First-principles data

* substitutional nitrogen impurity (N_O) in amorphous In-Ga-Zn-O of composition In:Ga:Zn = 1:4:1, at an O site originally bonded to Ga at 1.80 Å, Ga at 1.81 Å, Ga at 2.03 Å: DFT (r2SCAN) (remark: a learned potential made the glass; not checked against measurements, and a related check on crystals missed; one site in one model) O vacancy filling energy relative to ½N₂ (q = 0 empty, q = -1 filled, E_F at the CBM, negative if exothermic) 1.04 eV, O vacancy filling energy relative to ½N₂ (q = +2 empty, q = -1 filled, E_F at the CBM, negative if exothermic) -0.47 eV
* monoclinic Ga₂O₃, nearest-neighbor N_O–C_O pair, charge 0, spin 1/2, on the O site with 3 Ga at a mean 1.87 Å and the O site with 3 Ga at a mean 1.87 Å, about Cs symmetry, nucleus: Ga with 4 O at 1.84 to 1.87 Å, 4.75 Å from the atom with the most spin, mean of 2 alike: DD-PBE0 on HSE06 geometries (remark: this charge is never the stable one; the isotropic part lacks core polarization) isotropic hyperfine parameter a(⁶⁹Ga) 13.1 MHz, ⁶⁹Ga anisotropic hyperfine parameter b (A∥ = a + 2b) 1.44 MHz